Calculated properties

1. As dangling bond (backed by two Ga) with S in place of the As near the interface of Al2O3 on As-terminated GaAs(001), top interface Al2O3/GaAs(001) with As termination, no. 1, 0.7 Å on the GaAs side: HISS (remark: one site in one model; one charge is only metastable; the carrier is trapped on other atoms nearby; the same calculation in HSE06 missed its lab check) transition level above valence band of GaAs (+2/+1) -0.14 eV
2. As vacancy in the interfacial region of pseudomorphic Al0.25Ga0.75As on GaAs(001), in GaAs, 3.5 Å from interface 1, bonded to 4 Ga atoms: DFT-HSE06 (remark: one site in one model; one charge is only metastable; this method missed its lab check) transition level above valence band of GaAs (+3/+1) -0.07 eV, transition level below conduction band of GaAs (+3/+1) 1.32 eV, transition level above valence band of Al0.25Ga0.75As (+3/+1) 0.07 eV, transition level below conduction band of Al0.25Ga0.75As (+3/+1) 1.50 eV, transition level above valence band of GaAs (+2/+1) -0.23 eV, transition level below conduction band of GaAs (+2/+1) 1.48 eV
3. As vacancy in the interfacial region of pseudomorphic In0.5Ga0.5P on GaAs(001), in GaAs, 7.7 Å from interface 1, bonded to 4 Ga atoms: DFT-HSE06 (remark: one site in one model; a metastable level; this method missed its lab check) transition level above valence band of GaAs (+3/+2) 0.09 eV, transition level below conduction band of GaAs (+3/+2) 1.16 eV, transition level above valence band of In0.5Ga0.5P (+3/+2) 0.44 eV, transition level below conduction band of In0.5Ga0.5P (+3/+2) 1.31 eV, transition level above valence band of GaAs (+1/0) 0.75 eV, transition level below conduction band of GaAs (+1/0) 0.50 eV